Relaxed structures from a DFT study of atomic Ni adsorbed on Ni-terminated δ-Ni2Si(100) (axes b < a < c) precovered with 5.7 CO per nm²

They can include metastable forms and reference structures, such as a clean host or a free molecule. Learned potentials proposed many of the starting structures, and made any amorphous part.

A slab (C6Ni49O6Si24), relaxed in rev-vdW-DF2 with the first 32 atoms held:
85
Lattice="10.2355 0 0 -0.551 10.2207 0 0 0 22.5" pbc="T T F"
Ni 0.311 1.679 6
Ni 7.85 4.234 6
Ni 5.154 6.789 6
Ni 2.457 9.344 6
Ni 4.737 0.949 6.646
Ni 2.041 3.504 6.646
Ni 9.58 6.059 6.646
Ni 6.883 8.614 6.646
Si 9.008 0.055 6.872
Si 6.311 2.61 6.872
Si 3.615 5.165 6.872
Si 0.918 7.72 6.872
Si 2.542 1.332 7.232
Si -0.155 3.887 7.232
Si 7.384 6.443 7.232
Si 4.687 8.998 7.232
Ni 8.507 2.226 7.459
Ni 5.81 4.782 7.459
Ni 3.114 7.337 7.459
Ni 0.417 9.892 7.459
Ni 6.777 0.401 8.104
Ni 4.081 2.956 8.104
Ni 1.384 5.511 8.104
Ni 8.923 8.067 8.104
Ni 0.762 2.154 8.508
Ni 8.3 4.709 8.508
Ni 5.604 7.264 8.508
Ni 2.907 9.819 8.508
Ni 9.268 0.329 9.154
Ni 6.571 2.884 9.154
Ni 3.874 5.439 9.154
Ni 1.178 7.994 9.154
Si 4.995 1.23 9.323
Si 2.309 3.776 9.347
Si 9.84 6.338 9.3
Si 7.146 8.89 9.306
Si 8.741 2.496 9.709
Si 3.362 7.603 9.735
Si 6.04 5.008 9.811
Si 0.645 10.12 9.786
Ni 2.769 1.564 9.945
Ni 0.104 4.168 9.914
Ni 7.61 6.68 9.908
Ni 4.942 9.274 9.905
Ni 4.483 3.375 10.583
Ni 9.326 8.498 10.572
Ni 7.254 0.911 10.657
Ni 1.881 6.032 10.672
Ni 0.253 1.704 10.92
Ni 7.918 4.157 11.113
Ni 5.103 6.822 11.06
Ni 2.491 9.316 11.067
Ni 4.722 0.943 11.546
Ni 9.556 6.073 11.515
Ni 6.851 8.571 11.513
Ni 2.015 3.463 11.568
Si 6.29 2.536 12.227
Si -0.189 3.937 12.197
Ni 5.805 4.762 12.222
Si 3.558 5.114 12.164
Si 7.372 6.421 12.228
Si 0.865 7.691 12.152
Si 4.666 8.983 12.186
Ni 0.375 9.916 12.226
Si 8.373 10.199 12.156
Si 2.57 1.296 12.299
Ni 3.12 7.349 12.63
Ni 8.523 2.185 12.689
Ni 6.722 0.322 13.003
Ni 4.089 2.961 12.997
Ni 1.323 5.487 13.019
Ni 8.894 8.051 12.967
Ni 0.6 2.088 13.296
C 9.326 2.1 14.427
C 3.327 7.588 14.373
C 8.863 8.075 14.737
C 6.567 0.143 14.758
C 4.143 2.964 14.768
C 1.053 5.355 14.769
O 3.449 7.74 15.506
O 9.077 2.092 15.569
O 6.465 0.031 15.897
O 4.199 2.982 15.916
O 0.867 5.277 15.901
O 8.854 8.104 15.885

A slab (C6Ni49O6Si24), relaxed in rev-vdW-DF2 with the first 32 atoms held:
85
Lattice="10.2355 0 0 -0.551 10.2207 0 0 0 22.5" pbc="T T F"
Ni 0.311 1.679 6
Ni 7.85 4.234 6
Ni 5.154 6.789 6
Ni 2.457 9.344 6
Ni 4.737 0.949 6.646
Ni 2.041 3.504 6.646
Ni 9.58 6.059 6.646
Ni 6.883 8.614 6.646
Si 9.008 0.055 6.872
Si 6.311 2.61 6.872
Si 3.615 5.165 6.872
Si 0.918 7.72 6.872
Si 2.542 1.332 7.232
Si -0.155 3.887 7.232
Si 7.384 6.443 7.232
Si 4.687 8.998 7.232
Ni 8.507 2.226 7.459
Ni 5.81 4.782 7.459
Ni 3.114 7.337 7.459
Ni 0.417 9.892 7.459
Ni 6.777 0.401 8.104
Ni 4.081 2.956 8.104
Ni 1.384 5.511 8.104
Ni 8.923 8.067 8.104
Ni 0.762 2.154 8.508
Ni 8.3 4.709 8.508
Ni 5.604 7.264 8.508
Ni 2.907 9.819 8.508
Ni 9.268 0.329 9.154
Ni 6.571 2.884 9.154
Ni 3.874 5.439 9.154
Ni 1.178 7.994 9.154
Si 5.002 1.223 9.3
Si 2.299 3.787 9.348
Si 9.847 6.332 9.323
Si 7.144 8.892 9.306
Si 6.063 5.044 9.735
Si 0.674 10.14 9.709
Si 8.723 2.467 9.785
Si 3.328 7.577 9.812
Ni 2.808 1.606 9.914
Ni 0.064 4.127 9.945
Ni 7.646 6.712 9.905
Ni 4.912 9.235 9.908
Ni 7.187 0.826 10.572
Ni 1.781 5.935 10.583
Ni 4.573 3.482 10.672
Ni 9.406 8.571 10.657
Ni 0.341 1.622 10.919
Ni 7.824 4.267 11.063
Ni 5.19 6.738 11.062
Ni 2.376 9.408 11.113
Ni 4.752 0.926 11.515
Ni 9.574 6.045 11.546
Ni 6.841 8.581 11.513
Ni 2.002 3.477 11.569
Si 6.286 2.555 12.147
Si 2.593 1.302 12.197
Ni 8.534 2.187 12.225
Si 3.569 5.106 12.169
Si 7.37 6.423 12.187
Ni 3.095 7.331 12.221
Si 0.846 7.696 12.225
Si 4.667 8.986 12.229
Si 8.386 10.189 12.157
Si -0.192 3.915 12.3
Ni 5.826 4.786 12.63
Ni 0.376 9.906 12.688
Ni 6.763 0.373 12.967
Ni 4.06 2.894 13.019
Ni 1.388 5.522 12.998
Ni 8.847 8.009 13.003
Ni 0.704 1.989 13.296
C 0.806 0.484 14.428
C 6.094 4.969 14.371
C 6.781 0.335 14.736
C 3.939 2.621 14.769
C 1.396 5.589 14.768
C 8.681 7.845 14.759
O 6.28 5.061 15.503
O 0.818 0.231 15.569
O 6.806 0.323 15.885
O 3.863 2.435 15.901
O 1.415 5.658 15.914
O 8.58 7.734 15.897

A slab (C6Ni49O6Si24), relaxed in rev-vdW-DF2 with the first 32 atoms held:
85
Lattice="10.2355 0 0 -0.551 10.2207 0 0 0 22.5" pbc="T T F"
Ni 0.311 1.679 6
Ni 7.85 4.234 6
Ni 5.154 6.789 6
Ni 2.457 9.344 6
Ni 4.737 0.949 6.646
Ni 2.041 3.504 6.646
Ni 9.58 6.059 6.646
Ni 6.883 8.614 6.646
Si 9.008 0.055 6.872
Si 6.311 2.61 6.872
Si 3.615 5.165 6.872
Si 0.918 7.72 6.872
Si 2.542 1.332 7.232
Si -0.155 3.887 7.232
Si 7.384 6.443 7.232
Si 4.687 8.998 7.232
Ni 8.507 2.226 7.459
Ni 5.81 4.782 7.459
Ni 3.114 7.337 7.459
Ni 0.417 9.892 7.459
Ni 6.777 0.401 8.104
Ni 4.081 2.956 8.104
Ni 1.384 5.511 8.104
Ni 8.923 8.067 8.104
Ni 0.762 2.154 8.508
Ni 8.3 4.709 8.508
Ni 5.604 7.264 8.508
Ni 2.907 9.819 8.508
Ni 9.268 0.329 9.154
Ni 6.571 2.884 9.154
Ni 3.874 5.439 9.154
Ni 1.178 7.994 9.154
Si 4.998 1.229 9.32
Si 9.845 6.335 9.321
Si 7.15 8.896 9.325
Si 2.302 3.78 9.353
Si 6.045 5.042 9.742
Si 3.361 7.585 9.742
Si 8.719 2.48 9.777
Si 0.659 10.116 9.778
Ni 2.796 1.59 9.947
Ni 0.089 4.155 9.947
Ni 7.62 6.696 9.9
Ni 4.928 9.247 9.901
Ni 7.183 0.821 10.58
Ni 9.32 8.495 10.58
Ni 4.569 3.471 10.675
Ni 1.872 6.027 10.675
Ni 0.334 1.702 10.891
Ni 7.809 4.278 11.06
Ni 5.126 6.759 11.065
Ni 2.503 9.304 11.062
Ni 4.714 0.93 11.54
Ni 9.562 6.036 11.54
Ni 6.867 8.599 11.545
Ni 2.014 3.476 11.575
Ni 8.486 2.194 12.206
Si 6.256 2.559 12.153
Si 3.557 5.104 12.158
Si 7.375 6.444 12.19
Si 0.871 7.662 12.156
Si 4.689 8.99 12.19
Ni 0.386 9.869 12.207
Si 2.55 1.28 12.285
Si -0.208 3.894 12.285
Si 8.403 10.219 12.36
Ni 5.815 4.805 12.61
Ni 3.138 7.341 12.611
Ni 6.735 0.381 12.986
Ni 4.045 2.905 13.03
Ni 1.334 5.473 13.03
Ni 8.904 8.024 12.987
Ni 0.548 1.929 13.205
C 6.048 5.041 14.349
C 3.389 7.56 14.35
C 6.629 0.302 14.751
C 3.925 2.696 14.787
C 1.131 5.342 14.787
C 8.826 7.914 14.751
O 6.195 5.19 15.481
O 3.555 7.69 15.482
O 6.566 0.246 15.897
O 3.848 2.549 15.925
O 0.989 5.256 15.925
O 8.77 7.848 15.897

A slab (C6Ni49O6Si24), relaxed in rev-vdW-DF2 with the first 32 atoms held:
85
Lattice="10.2355 0 0 -0.551 10.2207 0 0 0 22.5" pbc="T T F"
Ni 0.311 1.679 6
Ni 7.85 4.234 6
Ni 5.154 6.789 6
Ni 2.457 9.344 6
Ni 4.737 0.949 6.646
Ni 2.041 3.504 6.646
Ni 9.58 6.059 6.646
Ni 6.883 8.614 6.646
Si 9.008 0.055 6.872
Si 6.311 2.61 6.872
Si 3.615 5.165 6.872
Si 0.918 7.72 6.872
Si 2.542 1.332 7.232
Si -0.155 3.887 7.232
Si 7.384 6.443 7.232
Si 4.687 8.998 7.232
Ni 8.507 2.226 7.459
Ni 5.81 4.782 7.459
Ni 3.114 7.337 7.459
Ni 0.417 9.892 7.459
Ni 6.777 0.401 8.104
Ni 4.081 2.956 8.104
Ni 1.384 5.511 8.104
Ni 8.923 8.067 8.104
Ni 0.762 2.154 8.508
Ni 8.3 4.709 8.508
Ni 5.604 7.264 8.508
Ni 2.907 9.819 8.508
Ni 9.268 0.329 9.154
Ni 6.571 2.884 9.154
Ni 3.874 5.439 9.154
Ni 1.178 7.994 9.154
Si 4.998 1.223 9.302
Si 2.304 3.783 9.344
Si 9.849 6.337 9.314
Si 7.148 8.89 9.304
Si 3.342 7.606 9.744
Si 0.664 10.123 9.724
Si 8.737 2.476 9.78
Si 6.038 5.026 9.801
Ni 2.78 1.571 9.914
Ni 0.1 4.158 9.934
Ni 7.636 6.699 9.904
Ni 4.923 9.247 9.901
Ni 7.187 0.839 10.573
Ni 4.487 3.372 10.569
Ni 1.883 6.041 10.699
Ni 9.388 8.566 10.657
Ni 0.331 1.623 10.924
Ni 7.911 4.264 11.064
Ni 5.085 6.819 11.066
Ni 2.38 9.314 11.117
Ni 4.739 0.908 11.521
Ni 9.588 6.059 11.53
Ni 6.849 8.56 11.508
Ni 2.011 3.463 11.563
Si 2.615 1.289 12.211
Si 6.281 2.535 12.162
Ni 5.796 4.754 12.218
Si 3.555 5.108 12.176
Si 7.363 6.408 12.204
Si 0.852 7.684 12.229
Si 4.665 8.981 12.197
Si 8.381 10.174 12.162
Ni 8.527 2.168 12.252
Si -0.192 3.885 12.257
Ni 3.12 7.348 12.66
Ni 0.381 9.899 12.66
Ni 6.757 0.344 12.96
Ni 4.097 2.942 12.975
Ni 1.328 5.461 13.043
Ni 8.855 7.996 13.008
Ni 0.725 1.978 13.298
C 0.86 0.457 14.408
C 3.346 7.62 14.399
C 6.751 0.272 14.728
C 4.119 2.878 14.745
C 1.122 5.345 14.803
C 8.707 7.844 14.767
O 0.913 0.193 15.546
O 3.482 7.798 15.527
O 6.758 0.231 15.876
O 4.144 2.845 15.894
O 0.99 5.281 15.943
O 8.621 7.741 15.907

A slab (C6Ni49O6Si24), relaxed in rev-vdW-DF2 with the first 32 atoms held:
85
Lattice="10.2355 0 0 -0.551 10.2207 0 0 0 22.5" pbc="T T F"
Ni 0.311 1.679 6
Ni 7.85 4.234 6
Ni 5.154 6.789 6
Ni 2.457 9.344 6
Ni 4.737 0.949 6.646
Ni 2.041 3.504 6.646
Ni 9.58 6.059 6.646
Ni 6.883 8.614 6.646
Si 9.008 0.055 6.872
Si 6.311 2.61 6.872
Si 3.615 5.165 6.872
Si 0.918 7.72 6.872
Si 2.542 1.332 7.232
Si -0.155 3.887 7.232
Si 7.384 6.443 7.232
Si 4.687 8.998 7.232
Ni 8.507 2.226 7.459
Ni 5.81 4.782 7.459
Ni 3.114 7.337 7.459
Ni 0.417 9.892 7.459
Ni 6.777 0.401 8.104
Ni 4.081 2.956 8.104
Ni 1.384 5.511 8.104
Ni 8.923 8.067 8.104
Ni 0.762 2.154 8.508
Ni 8.3 4.709 8.508
Ni 5.604 7.264 8.508
Ni 2.907 9.819 8.508
Ni 9.268 0.329 9.154
Ni 6.571 2.884 9.154
Ni 3.874 5.439 9.154
Ni 1.178 7.994 9.154
Si 5.002 1.224 9.301
Si 2.298 3.786 9.347
Si 9.847 6.332 9.322
Si 7.145 8.892 9.306
Si 6.063 5.044 9.735
Si 0.674 10.14 9.709
Si 8.722 2.467 9.786
Si 3.327 7.578 9.811
Ni 2.808 1.606 9.914
Ni 0.064 4.127 9.944
Ni 7.646 6.712 9.904
Ni 4.912 9.236 9.907
Ni 7.186 0.827 10.572
Ni 1.78 5.935 10.583
Ni 4.573 3.481 10.673
Ni 9.406 8.57 10.658
Ni 0.339 1.621 10.92
Ni 7.819 4.266 11.068
Ni 5.188 6.741 11.059
Ni 2.375 9.408 11.114
Ni 4.752 0.925 11.515
Ni 9.573 6.044 11.544
Ni 6.841 8.579 11.513
Ni 2.001 3.475 11.568
Si 2.592 1.3 12.197
Ni 8.532 2.186 12.227
Si 6.284 2.554 12.155
Si 3.566 5.106 12.165
Si 7.37 6.42 12.186
Ni 3.092 7.33 12.222
Si 0.844 7.694 12.229
Si 4.666 8.984 12.228
Si 8.385 10.188 12.154
Si -0.193 3.913 12.297
Ni 5.82 4.789 12.63
Ni 0.374 9.905 12.69
Ni 6.763 0.37 12.967
Ni 4.058 2.892 13.019
Ni 1.385 5.518 12.997
Ni 8.845 8.007 13.003
Ni 0.705 1.99 13.296
C 0.791 0.482 14.428
C 6.032 5.024 14.373
C 6.787 0.336 14.737
C 3.944 2.607 14.768
C 1.357 5.568 14.768
C 8.674 7.838 14.757
O 6.161 5.168 15.507
O 0.788 0.235 15.57
O 6.816 0.325 15.885
O 3.88 2.405 15.898
O 1.343 5.621 15.916
O 8.568 7.723 15.895

A slab (C6Ni48O6Si24), relaxed in rev-vdW-DF2 with the first 32 atoms held:
84
Lattice="10.2355 0 0 -0.551 10.2207 0 0 0 22.5" pbc="T T F"
Ni 0.311 1.679 6
Ni 7.85 4.234 6
Ni 5.154 6.789 6
Ni 2.457 9.344 6
Ni 4.737 0.949 6.646
Ni 2.041 3.504 6.646
Ni 9.58 6.059 6.646
Ni 6.883 8.614 6.646
Si 9.008 0.055 6.872
Si 6.311 2.61 6.872
Si 3.615 5.165 6.872
Si 0.918 7.72 6.872
Si 2.542 1.332 7.232
Si -0.155 3.887 7.232
Si 7.384 6.443 7.232
Si 4.687 8.998 7.232
Ni 8.507 2.226 7.459
Ni 5.81 4.782 7.459
Ni 3.114 7.337 7.459
Ni 0.417 9.892 7.459
Ni 6.777 0.401 8.104
Ni 4.081 2.956 8.104
Ni 1.384 5.511 8.104
Ni 8.923 8.067 8.104
Ni 0.762 2.154 8.508
Ni 8.3 4.709 8.508
Ni 5.604 7.264 8.508
Ni 2.907 9.819 8.508
Ni 9.268 0.329 9.154
Ni 6.571 2.884 9.154
Ni 3.874 5.439 9.154
Ni 1.178 7.994 9.154
Si 4.998 1.228 9.305
Si 2.305 3.779 9.304
Si 9.84 6.338 9.305
Si 7.148 8.89 9.306
Si 8.756 2.49 9.725
Si 3.363 7.6 9.724
Si 6.027 5.01 9.801
Si 0.634 10.12 9.802
Ni 2.762 1.564 9.901
Ni 0.105 4.162 9.897
Ni 7.604 6.675 9.902
Ni 4.947 9.272 9.898
Ni 4.471 3.368 10.564
Ni 9.313 8.478 10.565
Ni 7.272 0.923 10.669
Ni 1.878 6.034 10.669
Ni 0.251 1.708 11.065
Ni 7.883 4.175 11.065
Ni 5.093 6.819 11.065
Ni 2.49 9.284 11.066
Ni 4.695 0.915 11.511
Ni 2.009 3.46 11.51
Ni 9.538 6.025 11.512
Ni 6.851 8.571 11.513
Si 2.511 1.3 12.219
Si 6.241 2.53 12.162
Si -0.193 3.847 12.172
Ni 5.781 4.75 12.214
Si 3.539 5.09 12.16
Si 7.354 6.411 12.22
Si 0.848 7.64 12.163
Si 4.649 8.958 12.173
Ni 0.387 9.861 12.215
Si 8.381 10.2 12.164
Ni 8.493 2.212 12.646
Ni 3.1 7.321 12.647
Ni 6.686 0.308 12.992
Ni 4.044 2.919 12.957
Ni 1.295 5.415 12.991
Ni 8.888 8.029 12.959
C 8.701 2.431 14.392
C 3.316 7.531 14.394
C 6.474 0.108 14.739
C 3.984 2.897 14.726
C 1.104 5.187 14.738
C 8.859 7.987 14.728
O 8.823 2.562 15.528
O 3.446 7.653 15.53
O 3.938 2.901 15.874
O 0.976 5.028 15.869
O 8.846 7.97 15.877
O 5.774 10.198 15.872
